Computed values

the aqueous oxidation of the Si-H bond of Si(OSiH3)3-H (a cluster model of silicon's native oxide) by H2O2 (stepwise oxidation mechanism, 3 additional explicit waters, etchant concentration 1 mol/L) was studied in DLPNO-CCSD(T)/CBS//B3LYP-D4 plus ωB97M-V/SMD solvation (remark: this method missed its lab check; in ωB97M-V/SMD it lies below a neighboring minimum, so is no barrier from that side), where its free energy of TS1 with respect to the isolated reactants at 25 °C (Si–O formation with 2 H transfers) equals 98.2 kJ mol⁻¹.
the wet chemical oxidation of the Si-Ge bond in SiGe (cluster model Si(GeH<sub>3</sub>)F<sub>2</sub>-GeH<sub>3</sub>) by HO<sub>2</sub>⁻ in water (stepwise oxidation mechanism, 3 additional explicit waters, etchant concentration 1 mol/L) was studied in ωB97M-V/SMD//B3LYP-D4 (remark: this method missed its lab check; no saddle was found, so a constrained structure stands in for it; in ωB97M-V/SMD it lies below a neighboring minimum, so is no barrier from that side), where its relative Gibbs energy of TS1 (Si-O formation, 25 °C, separated reactants taken as zero) equals 19.9 kJ mol⁻¹.
H<sub>2</sub>PO<sub>4</sub>⁻-mediated Si–O bond scission in the SiO<sub>2</sub> model cluster SiF<sub>3</sub>-OSi(OH)<sub>3</sub> in water (3 additional explicit water molecules, 1 M etchant, associative mechanism) was studied in r2SCAN-D4/SMD//B3LYP-D4 (remark: this method missed its lab check; no saddle was found, so a constrained structure stands in for it), where its relative Gibbs energy of TS1 (Si-O formation, 25 °C, separated reactants taken as zero) equals -8.2 kJ mol⁻¹.
Within LC-ωPBE-D3(BJ)/SMD//B3LYP-D4, Si–Si bond cleavage in the silicon cluster model SiH<sub>2</sub>(SiH<sub>3</sub>)-SiH<sub>3</sub> by HF and acetic acid in aqueous solution (3 extra explicit H2O, [preassociated etchant] = 1 M, associative mechanism) (remark: this method missed its lab check; in ωB97M-V/SMD it lies below a neighboring minimum, so is no barrier from that side) is found to have a free energy of TS1 with respect to the isolated reactants at 25 °C (Si–F formation with 3 H transfers) of 82.3 kJ mol⁻¹.
Within ωB97M-V/C-PCM//B3LYP-D4, the reaction of OH⁻ with the cyclic Si(OH)<sub>2</sub>O(SiH<sub>2</sub>O) cluster in water (strained SiO<sub>2</sub> model, breaking the Si–O bond of Si(OH)<sub>2</sub>-O) (3 additional explicit water molecules, 1 M etchant, associative mechanism) (remark: this method missed its lab check; in ωB97M-V/SMD it lies below a neighboring minimum, so is no barrier from that side) is found to have a relative Gibbs energy of TS1 (Si-O formation, 25 °C, separated reactants taken as zero) of 6.5 kJ mol⁻¹ and a Gibbs free energy of TS3 (2 H transfers) relative to the separated reactants at 25 °C of 1.3 kJ mol⁻¹.
aqueous-phase scission of the gallium–arsenic bond in Ga(OH)<sub>2</sub>(H<sub>2</sub>O)-AsH<sub>2</sub> (a molecular model for GaAs) by H<sub>3</sub>PO<sub>4</sub> (1 further explicit water, etchant at 1 mol/L, a path on which the metal first binds the new group) was studied in LC-ωPBE-D3(BJ)/SMD//B3LYP-D4 (remark: this method missed its lab check; includes the metal's uptake of water; the metal may hold too few waters), where its relative Gibbs energy of TS1 (Ga-O formation, 25 °C, separated reactants taken as zero) equals 10.3 kJ mol⁻¹, its free energy of intermediate 1 (bond not yet cleaved, new ligand other than water bound to the metal) at 25 °C with respect to the separated reactants equals -37.6 kJ mol⁻¹, its ΔG‡ of TS2 (2 H transfers) measured from the separated reactants at 25 °C equals 11.5 kJ mol⁻¹, its free energy of intermediate 2, with the bond unbroken and a new non-aqua ligand on the metal centre, relative to the isolated reactants at 25 °C equals -20.3 kJ mol⁻¹ and its free energy of the product complex with respect to the isolated reactants at 25 °C equals -31.9 kJ mol⁻¹.
the oxidation by H<sub>2</sub>O<sub>2</sub> in water of the Si–Ge bond in SiGe under native oxide (modeled as a Si(OSiH<sub>3</sub>)(GeH<sub>3</sub>)<sub>2</sub>-GeH<sub>3</sub> cluster) (stepwise oxidation mechanism, 3 additional explicit waters, etchant concentration 1 mol/L) was studied in ωB97M-V/SMD//B3LYP-D4 (remark: this method missed its lab check; in ωB97M-V/SMD it lies below a neighboring minimum, so is no barrier from that side), where its free energy of TS1 with respect to the isolated reactants at 25 °C (Si–O formation with 2 H transfers) equals 81.3 kJ mol⁻¹.
Within PBE0-D3(BJ)/SMD//B3LYP-D4, HF<sub>2</sub>⁻-induced Si–C bond scission in SiF<sub>3</sub>–CH<sub>3</sub> (low-k OSG cluster model) in aqueous solution (6 additional explicit water molecules, 1 M etchant, associative mechanism) (remark: this method missed its lab check; no saddle was found, so a constrained structure stands in for it) is found to have a relative Gibbs energy of TS1 (Si-F bond forming and H transfer, 25 °C, separated reactants taken as zero) of 43.0 kJ mol⁻¹.
Within PBE0-D3(BJ)/SMD//B3LYP-D4, the oxidation of the Ge–Ge bond in the germanium cluster model Ge(GeH<sub>3</sub>)<sub>3</sub>–GeH<sub>3</sub> by HO<sub>2</sub>⁻ in aqueous solution (stepwise oxidation mechanism, 3 additional explicit waters, etchant concentration 1 mol/L) (remark: this method missed its lab check; no saddle was found, so a constrained structure stands in for it) is found to have a G<sub>rel</sub> of the first TS (Ge-O forming, Ge-Ge breaking) at 25 °C, referenced to the free reactants of 80.1 kJ mol⁻¹.
H<sub>3</sub>PO<sub>4</sub>-assisted hydrolysis of the Si–O bond in Si(OH)<sub>3</sub>-OTi(OH)<sub>3</sub> (titanium silicate cluster model) in aqueous solution (3 additional explicit water molecules, 1 M etchant, associative mechanism) was studied in LC-ωPBE-D3(BJ)/SMD//B3LYP-D4 (remark: this method missed its lab check; in ωB97M-V/SMD it lies below a neighboring minimum, so is no barrier from that side; includes the metal's uptake of water; the metal may hold too few waters; forms with a further bridge, which can be much lower, were left out), where its relative Gibbs energy of TS1 (Si-O formation, 25 °C, separated reactants taken as zero) equals 57.1 kJ mol⁻¹.
the aqueous cleavage of the Ge-Ge bond of GeH2(GeH3)-GeH3 (a cluster model of germanium) by F⁻ with NH4⁺ (with 3 extra waters treated explicitly, 1 mol L⁻¹ preassembled etchant, direct pathway involving no adduct) was studied in r2SCAN-D4/SMD//B3LYP-D4 (remark: this method missed its lab check; no saddle was found, so a constrained structure stands in for it), where its G<sub>rel</sub> of the first TS (Ge-F forming, Ge-Ge breaking) at 25 °C, referenced to the free reactants equals 144.4 kJ mol⁻¹ and its Gibbs energy of the Ge–O bond-forming transition state (TS2) at 25 °C measured from the reactants at infinite separation equals 149.3 kJ mol⁻¹.
water-induced Si-C bond scission in the Si(OH)<sub>2</sub>F-CH<sub>2</sub>SiH<sub>3</sub> cluster model of SiC or SiCO in aqueous solution (microsolvated by 3 additional waters, in pure water, associative channel) was studied in ωB97M-V/C-PCM//B3LYP-D4 (remark: this method missed its lab check; in ωB97M-V/SMD it lies below a neighboring minimum, so is no barrier from that side), where its free energy of TS1 with respect to the isolated reactants at 25 °C (Si–O formation with 3 H transfers) equals 89.0 kJ mol⁻¹.
Within ωB97M-V/SMD//B3LYP-D4, the aqueous oxidation of the Si-Si bond of SiH2(OH)-Si(GeH3)3 (a cluster model of SiGe) by peracetic acid (stepwise oxidation mechanism, 3 additional explicit waters, etchant concentration 1 mol/L) (remark: this method missed its lab check; in ωB97M-V/SMD it lies below a neighboring minimum, so is no barrier from that side) is found to have a free energy of TS1 with respect to the isolated reactants at 25 °C (Si–O formation with 2 H transfers) of 63.0 kJ mol⁻¹.
the aqueous cleavage of the Si-O bond of SiF2-O in the ring SiF2O(SiH2O) (a cluster model of strained SiO2) by HF (3 further explicit waters, etchant at 1 mol/L, associative path) was studied in LC-ωPBE-D3(BJ)/SMD//B3LYP-D4 (remark: this method missed its lab check; no saddle was found, so a constrained structure stands in for it), where its free energy of TS1 with respect to the isolated reactants at 25 °C (Si–O formation with 2 H transfers) equals 34.4 kJ mol⁻¹.
Si–H oxidation in SiH(GeH<sub>3</sub>)F–H (SiGe model cluster) by HO<sub>2</sub>⁻(aq) (stepwise oxidation mechanism, 3 additional explicit waters, etchant concentration 1 mol/L) was studied in DLPNO-CCSD(T)/CBS//B3LYP-D4 plus ωB97M-V/SMD solvation (remark: this method missed its lab check; no saddle was found, so a constrained structure stands in for it; in ωB97M-V/SMD it lies below a neighboring minimum, so is no barrier from that side), where its relative Gibbs energy of TS1 (Si-O formation, 25 °C, separated reactants taken as zero) equals 21.1 kJ mol⁻¹.
Within ωB97M-V/SMD//B3LYP-D4, the cleavage of the Si–H bond in the SiGe cluster model Si(GeH<sub>3</sub>)F<sub>2</sub>-H by aqueous F⁻ (3 additional explicit water molecules, 1 M etchant, associative mechanism) (remark: this method missed its lab check; no saddle was found, so a constrained structure stands in for it; in ωB97M-V/SMD it lies below a neighboring minimum, so is no barrier from that side) is found to have a relative Gibbs energy of TS1 (Si-F formation, 25 °C, separated reactants taken as zero) of 33.0 kJ mol⁻¹.
the aqueous cleavage of the Ge-O bond of GeH(GeH3)2-OH (a cluster model of germanium) by HF with H3O⁺ (3 extra explicit H2O, [preassociated etchant] = 1 M, associative mechanism) was studied in ωB97M-V/SMD//B3LYP-D4 (remark: this method missed its lab check; a structure keeps a stray imaginary mode), where its relative Gibbs energy of TS1 (Ge-F bond forming and H transfer, 25 °C, separated reactants taken as zero) equals 8.7 kJ mol⁻¹.
the aqueous cleavage of the Si-O bond of Si(OH)3-OGe(OH)3 (a cluster model of SiGe's oxide) by water (3 further explicit waters, in pure water, associative path) was studied in ωB97M-V/C-PCM//B3LYP-D4 (remark: this method missed its lab check; in ωB97M-V/SMD it lies below a neighboring minimum, so is no barrier from that side), where its relative Gibbs energy of TS1 (Si-O formation, 25 °C, separated reactants taken as zero) equals 49.6 kJ mol⁻¹, its TS3 free energy referenced to the free reactants (H transfer, 25 °C) equals 65.9 kJ mol⁻¹ and its Gibbs free energy of the fourth transition state (Si-O bond cleavage) relative to the separated reactants at 25 °C equals 57.7 kJ mol⁻¹.
the aqueous-phase reaction of OH⁻ with SiF<sub>3</sub>-Si(SiH<sub>3</sub>)<sub>3</sub> (Si cluster model) that breaks the Si-Si bond (3 additional explicit water molecules, 1 M etchant, associative mechanism) was studied in ωB97M-V/SMD//B3LYP-D4 (remark: this method missed its lab check; no saddle was found, so a constrained structure stands in for it; in ωB97M-V/SMD it lies below a neighboring minimum, so is no barrier from that side), where its relative Gibbs energy of TS1 (Si-O bond forming and H transfer, 25 °C, separated reactants taken as zero) equals 32.6 kJ mol⁻¹.
Within LC-ωPBE-D3(BJ)/SMD//B3LYP-D4, acid attack by H<sub>3</sub>O⁺ on the phosphosilicate glass (PSG) model cluster PO(OH)<sub>2</sub>-OSi(OH)<sub>3</sub> in water with hydrolysis of the P–O bond (3 additional explicit water molecules, 1 M etchant, associative mechanism) (remark: this method missed its lab check; in ωB97M-V/SMD it lies below a neighboring minimum, so is no barrier from that side; probably too high, as the hydronium must stay beside the bond) is found to have a relative Gibbs energy of TS1 (P-O bond forming and H transfer, 25 °C, separated reactants taken as zero) of 105.3 kJ mol⁻¹.
the aqueous oxidation of the Si-Ge bond of SiH-Ge at a corner of a ten-atom cage cut from silicon and capped with H, as on a (111) face, with Si elsewhere (a cluster model of SiGe) by H2O2 (3 further explicit waters, etchant at 1 mol/L, multistep oxidation) was studied in r2SCAN-D4/SMD//B3LYP-D4 (remark: this method missed its lab check; in ωB97M-V/SMD it lies below a neighboring minimum, so is no barrier from that side), where its free energy of TS1 with respect to the isolated reactants at 25 °C (Si–O formation with 2 H transfers) equals 79.7 kJ mol⁻¹.
Within ωB97M-V/SMD//B3LYP-D4, the water-induced splitting of the Si–N linkage of SiF<sub>3</sub>-N(SiH<sub>3</sub>)<sub>2</sub> (a molecular model of silicon nitride) in aqueous media (microsolvated by 3 additional waters, in pure water, associative channel) (remark: this method missed its lab check; no saddle was found, so a constrained structure stands in for it) is found to have a relative Gibbs energy of TS1 (Si-O bond forming and H transfer, 25 °C, separated reactants taken as zero) of 29.4 kJ mol⁻¹.
Within ωB97M-V/C-PCM//B3LYP-D4, the wet-etch step in which aqueous HF<sub>2</sub>⁻ cleaves SiHF<sub>2</sub>-H at the Si-H bond (3 additional explicit water molecules, 1 M etchant, associative mechanism) (remark: this method missed its lab check; no saddle was found, so a constrained structure stands in for it; in ωB97M-V/SMD it lies below a neighboring minimum, so is no barrier from that side) is found to have a relative Gibbs energy of TS1 (Si-F formation, 25 °C, separated reactants taken as zero) of 29.8 kJ mol⁻¹.
Within PBE0-D3(BJ)/SMD//B3LYP-D4, the oxidation of the In–As bond in the InAs cluster model In(OH)<sub>2</sub>(H<sub>2</sub>O)-AsH<sub>2</sub> by Br<sub>2</sub> in aqueous solution (stepwise oxidation mechanism, 3 additional explicit waters, etchant concentration 1 mol/L) (remark: this method missed its lab check; no saddle was found, so a constrained structure stands in for it; in ωB97M-V/SMD it lies below a neighboring minimum, so is no barrier from that side; includes the metal's uptake of water; the metal may hold too few waters) is found to have a Gibbs energy of the first transition state relative to the separated reactants (As-Br forms and Br-Br breaks, 25 °C) of 6.4 kJ/mol and a Gibbs energy of the second transition state relative to the separated reactants (As-Br forms and In-As breaks, 25 °C) of -163.7 kJ/mol.
Within ωB97M-V/SMD//B3LYP-D4, the aqueous cleavage of the Si-Si bond of SiH2-SiH2 in the ring SiH2(SiH2)5 (a cluster model of amorphous silicon) by water (microsolvated by 3 additional waters, in pure water, associative channel) (remark: this method missed its lab check; in ωB97M-V/SMD it lies below a neighboring minimum, so is no barrier from that side) is found to have a free energy of TS1 with respect to the isolated reactants at 25 °C (Si–O formation with 2 H transfers) of 116.3 kJ mol⁻¹ and a Gibbs free energy of TS3 (2 H transfers) relative to the separated reactants at 25 °C of 105.7 kJ mol⁻¹.
Within ωB97M-V/SMD//B3LYP-D4, Ge-H bond cleavage in Ge(SiH<sub>3</sub>)<sub>2</sub>F-H (SiGe cluster model) by aqueous OH⁻ (3 additional explicit water molecules, 1 M etchant, associative mechanism) (remark: this method missed its lab check; in ωB97M-V/SMD it lies below a neighboring minimum, so is no barrier from that side) is found to have a free energy of TS1 with respect to the isolated reactants at 25 °C (Ge–O formation with 2 H transfers) of 30.2 kJ mol⁻¹.
the aqueous cleavage of the Ge-O bond of GeH3-OH by HF (3 further explicit waters, etchant at 1 mol/L, associative path) was studied in ωB97M-V/C-PCM//B3LYP-D4 (remark: this method missed its lab check; in ωB97M-V/SMD it lies below a neighboring minimum, so is no barrier from that side), where its free energy of TS1 with respect to the isolated reactants at 25 °C (Ge–F formation with 2 H transfers) equals 68.9 kJ mol⁻¹ and its ΔG‡ of TS2 (2 H transfers) measured from the separated reactants at 25 °C equals 68.0 kJ mol⁻¹.
the aqueous cleavage of the Sn-O bond of Sn(CH3)(OH)2-OSn(OH)2CH3 (a cluster model of a tin-oxo resist) by acetic acid (explicit solvation by 3 further H2O, 1 mol dm⁻³ etchant, mechanism in which the metal first coordinates the new ligand) was studied in ωB97M-V/SMD//B3LYP-D4 (remark: this method missed its lab check; no saddle was found, so a constrained structure stands in for it; includes the metal's uptake of water; the metal may hold too few waters; forms with a further bridge, which can be much lower, were left out), where its relative Gibbs energy of TS1 (Sn-O formation, 25 °C, separated reactants taken as zero) equals 4.1 kJ mol⁻¹ and its Gibbs energy of the second transition state relative to the separated reactants (Sn-O forms and Sn-O breaks, 25 °C) equals -7.3 kJ/mol.
the solution-phase Si-Si bond oxidation of Si(OH)<sub>3</sub>-SiH<sub>3</sub> (Si cluster model, oxidizer: H<sub>2</sub>O<sub>2</sub>, solvent: water) (stepwise oxidation mechanism, 2 additional explicit waters, etchant concentration 1 mol/L) was studied in r2SCAN-D4/SMD//B3LYP-D4 (remark: this method missed its lab check; in ωB97M-V/SMD it lies below a neighboring minimum, so is no barrier from that side), where its free energy of TS1 with respect to the isolated reactants at 25 °C (Si–O formation with 2 H transfers) equals 59.1 kJ mol⁻¹ and its Gibbs energy ΔG of transition state 2 (transfer of hydrogen) relative to the infinitely separated reactants at 25 °C equals 60.5 kJ mol⁻¹.
Within LC-ωPBE-D3(BJ)/SMD//B3LYP-D4, OH⁻-mediated Ga–P bond scission in the GaP model cluster Ga(OH)<sub>2</sub>(H<sub>2</sub>O)-PH<sub>2</sub> in water (hydrolytic pathway, 1 M etchant, 4 added explicit waters) (remark: this method missed its lab check; the vibrations don't confirm a saddle; includes the metal's uptake of water; the metal may hold too few waters) is found to have a Gibbs free energy change from the isolated reactants to the first transition state, where the gallium–oxygen bond forms and the gallium–phosphorus bond breaks, at 25 °C of 41.7 kJ mol⁻¹.
Within LC-ωPBE-D3(BJ)/SMD//B3LYP-D4, the aqueous cleavage of the Si-O bond of Si(CH2NH2)(OH)2-OSiH3 (a cluster model of a low-k film or a silane's monolayer) by acid hydrolysis with H3O⁺ (3 further explicit waters, etchant at 1 mol/L, associative path) (remark: this method missed its lab check; in ωB97M-V/SMD it lies below a neighboring minimum, so is no barrier from that side) is found to have a free energy of TS1 with respect to the isolated reactants at 25 °C (Si–O formation with 2 H transfers) of 3.4 kJ mol⁻¹ and a ΔG(TS2, Si–O cleavage + H transfer) vs. separated reactants at 25 °C of 6.5 kJ mol⁻¹.
the cleavage of the Ge–Si bond by aqueous F⁻ in the GeHF<sub>2</sub>-SiH<sub>3</sub> cluster model of SiGe (3 additional explicit water molecules, 1 M etchant, associative mechanism) was studied in DLPNO-CCSD(T)/CBS//B3LYP-D4 plus ωB97M-V/SMD solvation (remark: this method missed its lab check; no saddle was found, so a constrained structure stands in for it; in ωB97M-V/SMD it lies below a neighboring minimum, so is no barrier from that side), where its relative Gibbs energy of TS1 (Ge-F formation, 25 °C, separated reactants taken as zero) equals 35.5 kJ mol⁻¹.